First-principles data

SrTaN2 (R-3m) by r2SCAN => bulk modulus 197 GPa